Calculated properties

| Crystal | Space group | Theory | Result |
|---|---|---|---|
| NiAlO2 (nickel aluminum oxide) | C2/m, no. 12 | HSE06 | volume 9.9 Å³/atom |
| intermetallic CsSrBi | Pnma, no. 62 | r2SCAN+rVV10 | formation energy -0.90 eV/atom |